DFT results

CsAuBr2Cl (Cm), at 0.5 GPa; GGA-PBEsol; volume 31 Å³ per atom
monoclinic Sn3GeSi2N8 (Pm); SevenNet-0 (machine-learned potential); elastic Debye temperature 409.7 K
monoclinic NbAlLu4O10 (Cc), ε_biax = -3.6% in the (100) plane; SevenNet-l3i5 (machine-learned potential); volume 14 Å³ per atom
trigonal Zn2SSe (P3m1), ε_biax = +2% in the (0001) plane; r²SCAN (remark: without LO-TO splitting); highest zone-center phonon frequency 299 cm⁻¹
cubic calcium zirconate, at a pressure of 3 GPa; r²SCAN; lowest optical phonon at the zone centre (negative if imaginary) -179.2 cm⁻¹
orthorhombic CeNa2Te2F (Cmmm); GGA-PBE; largest spin moment on one atom 0.998 μB
rock-salt magnesium oxide, ε_biax = +2% in the (001) plane; GGA-PBEsol; hole mass (harmonic mean over directions) 0.816 m_e; energy relative to the unstrained cell 6.869 meV/atom; mean in-plane stress, positive in tension 5.898 GPa
wurtzite indium phosphide (P63mc); PBE+D3(BJ); shear modulus (Hill average) 30.98 GPa; Young's modulus (Hill average) 80.18 GPa; elastic constant C11 109.7 GPa; elastic constant C12 47.90 GPa; elastic constant C13 35.06 GPa [observed: InP (F-43m): shear modulus 33 GPa, Young's modulus 89 GPa]
orthorhombic GaIn2PSb2 (Imm2); PET-OMat-S (machine-learned potential); shear modulus (Hill average) 24.19 GPa; Young's modulus (Hill average) 61.47 GPa; Poisson's ratio (Hill average) 0.271; Vickers hardness (empirical estimate) 3.653 GPa; longitudinal speed of sound in a polycrystal 3.853 km/s; transverse speed of sound in a polycrystal 2.161 km/s
Pb3ZrTi2O9 (P4mm), +2% biaxial strain in the (001) plane, other dimensions held; HSE; computed smallest direct gap 3.358 eV
YLu3Ni4Sb4 (P-43m); MACE-MPA-0 (machine-learned potential); lowest optical phonon at the zone centre (negative if imaginary) 79.52 cm⁻¹
trigonal MoWTe4 (P-3m1), ε_biax = -1% in the (0001) plane; rev-vdW-DF2; lattice constant a 3.499 Å; lattice constant c 28.32 Å; density 8.738 g/cm³; mean distance to the nearest neighbour 2.728 Å; shortest distance from W to its first shell of neighbours 2.731 Å; longest distance from W to its first shell of neighbours 2.731 Å
Al3P2Sb (P3m1); GGA-PBE; formation energy -0.4 eV per atom
cubic In3YN4 (Pm-3m); r²SCAN; shear modulus (Hill average) 108.5 GPa; Young's modulus (Hill average) 269.7 GPa; elastic constant C11 292.0 GPa; elastic constant C12 116.3 GPa; elastic constant C44 124.9 GPa; Poisson's ratio (Hill average) 0.243
orthorhombic HfSi2O6 (C222), at a pressure of 3 GPa; GGA-PBEsol; volume 16 Å³ per atom
YLuH6O6 (P-6); HSE; computed smallest direct gap 5.643 eV